First-principles data

[HSE06 on r2SCAN geometries] amorphous In-Ga-Zn-O (In:Ga:Zn = 5:1:6), Zn atom (neighbours O at 1.92, 1.94, 1.97 and 2.03 Å; nearest metal Zn at 2.89 Å; 2.39 Å from the defect) at interstitial H (charge +1; as a hydroxyl; nearest metals Zn at 2.4 Å, Zn at 2.6 Å, In at 2.7 Å, In at 2.9 Å and Zn at 3.0 Å) (remark: such values missed their lab check; a learned potential made the glass): quadrupole coupling C_Q of ⁶⁷Zn = 13.6 MHz, field-gradient asymmetry η = 0.76
[r2SCAN] amorphous In-Ga-Zn oxide (In:Ga:Zn = 3:1:2), Zn atom (bonded to 4 O; 3.41 Å from the defect) at an O vacancy (charge +2; the missing O was bonded to 2 In and 1 Ga; nearest metals In at 2.2 Å, In at 2.5 Å, Ga at 3.0 Å, Ga at 3.1 Å and In at 3.3 Å) (remark: such values missed their lab check; a learned potential made the glass; includes a lasting rearrangement of the glass): quadrupole coupling C_Q of ⁶⁷Zn = 17.5 MHz, field-gradient asymmetry η = 0.56
[r2SCAN] In-Zn-O in the amorphous phase (In:Zn at. ratio 1:3), Zn atom (bonded to 4 O; 2.56 Å from the defect) at interstitial H (charge -1; as a hydroxyl; nearest metals In at 2.4 Å, Zn at 2.5 Å, Zn at 2.6 Å, Zn at 2.8 Å and Zn at 2.9 Å) (remark: such values missed their lab check; a learned potential made the glass; it may ionize in a larger cell; metals trap two of the electrons, and in HSE06 such forms are almost never as stable as charge +1; includes a lasting rearrangement of the glass): quadrupole coupling C_Q of ⁶⁷Zn = 21.6 MHz, field-gradient asymmetry η = 0.86
[r2SCAN] amorphous In-Ga-Zn oxide (In:Ga:Zn = 4:2:3), Zn atom (bonded to 5 O; 3.16 Å from the defect) at an O vacancy (charge +2; the missing O was bonded to 2 In, 1 Ga and 1 Zn; nearest metals Ga at 2.0 Å, In at 2.1 Å, In at 2.5 Å, Zn at 2.6 Å and Zn at 3.2 Å) (remark: such values missed their lab check; a learned potential made the glass): quadrupole coupling C_Q of ⁶⁷Zn = -14.3 MHz, field-gradient asymmetry η = 0.31
[HSE06 on r2SCAN geometries] amorphous In-Ga-Zn-O (In:Ga:Zn = 2:1:3), Zn atom (bonded to 5 O; to 4 O without the defect; 2.91 Å from the defect) at interstitial H (charge -1; as a hydroxyl; nearest metals Zn at 2.5 Å, Zn at 2.6 Å, In at 2.7 Å, In at 2.9 Å and Zn at 2.9 Å) (remark: such values missed their lab check; a learned potential made the glass; it may ionize in a larger cell; metals trap two of the electrons, and in HSE06 such forms are almost never as stable as charge +1): quadrupole coupling C_Q of ⁶⁷Zn = 21.0 MHz
[HSE06 on r2SCAN geometries] amorphous phase of InGaZnO4 (270 K/ps quench), Zn atom (bonded to 3 O; to 4 O without the defect; 3.58 Å from the defect) at an O vacancy holding one H (charge -1; as H on metal; the missing O was bonded to 2 In and 1 Zn; nearest metals In at 1.9 Å, In at 2.0 Å, In at 2.6 Å, Ga at 3.2 Å and Ga at 3.3 Å) (remark: such values missed their lab check; a learned potential made the glass; metals trap two of the electrons, and in HSE06 such forms are almost never as stable as charge +1; includes a lasting rearrangement of the glass): quadrupole coupling C_Q of ⁶⁷Zn = 50.7 MHz
[HSE06 on r2SCAN geometries] In-Zn-O in the amorphous phase (In:Zn at. ratio 1:5), Zn atom (with a share of the trapped electrons; neighbours O at 1.91, 1.98 and 2.00 Å; nearest metal Zn at 2.46 Å; 4.1 Å from the defect) at interstitial H (charge -1; as a hydroxyl; nearest metals Zn at 2.4 Å, Zn at 2.5 Å, Zn at 2.5 Å, Zn at 2.5 Å and Zn at 2.6 Å) (remark: such values missed their lab check; a learned potential made the glass; it may ionize in a larger cell; metals trap two of the electrons, and in HSE06 such forms are almost never as stable as charge +1; the sign means little, as η is near 1): quadrupole coupling C_Q of ⁶⁷Zn = -15.5 MHz, field-gradient asymmetry η = 0.85
[r2SCAN with semicore states] In-Zn-O in the amorphous phase (In:Zn at. ratio 1:1), Zn atom (bonded to 5 O at 1.97 to 2.26 Å), defect-free, quenched sample 4 (remark: such values missed their lab check; a learned potential made the glass): quadrupole coupling C_Q of ⁶⁷Zn = 29.5 MHz
[r2SCAN] amorphous In-Ga-Zn oxide (In:Ga:Zn = 1:3:6), Zn atom (bonded to 4 O at 1.90 to 2.08 Å), defect-free, quenched sample 2 (remark: such values missed their lab check; a learned potential made the glass): quadrupole coupling C_Q of ⁶⁷Zn = 20.4 MHz, field-gradient asymmetry η = 0.08
[LAK on r2SCAN geometries] amorphous In-Ga-Zn-O (In:Ga:Zn = 1:1:4), Zn atom (with a share of the trapped electrons; neighbours O at 1.98, 2.01 and 2.09 Å; nearest metal Zn at 2.57 Å; 4.43 Å from the defect) at interstitial H (charge -1; as a hydroxyl; nearest metals Zn at 2.5 Å, Zn at 2.5 Å, Zn at 2.5 Å, Zn at 2.6 Å and Zn at 3.1 Å) (remark: such values missed their lab check; a learned potential made the glass; metals trap two of the electrons, and in HSE06 such forms are almost never as stable as charge +1): quadrupole coupling C_Q of ⁶⁷Zn = 17.5 MHz, field-gradient asymmetry η = 0.60
[LAK on r2SCAN geometries] amorphous In-Ga-Zn oxide (In:Ga:Zn = 1:1:2), Zn atom (bonded to 4 O; to 5 O without the defect; 3.38 Å from the defect) at interstitial H (charge -1; as H on metal; nearest metals Zn at 1.7 Å, In at 1.9 Å, Ga at 2.9 Å, Zn at 3.4 Å and Zn at 3.5 Å) (remark: such values missed their lab check; a learned potential made the glass; usually not the lowest form at this charge): quadrupole coupling C_Q of ⁶⁷Zn = -22.3 MHz
[HSE06 on r2SCAN geometries] amorphous In-Ga-Zn-O (In:Ga:Zn = 2:1:2), Zn atom (bonded to 3 O and 1 H; to 4 O without the defect; 1.73 Å from the defect) at an O vacancy holding two H (charge +2; as one H on metal and a hydroxyl; the missing O was bonded to 1 In, 1 Ga and 2 Zn; nearest metals Zn at 1.8 Å, Zn at 2.0 Å, Ga at 2.2 Å, In at 2.9 Å and Zn at 3.3 Å) (remark: such values missed their lab check; a learned potential made the glass): quadrupole coupling C_Q of ⁶⁷Zn = 10.7 MHz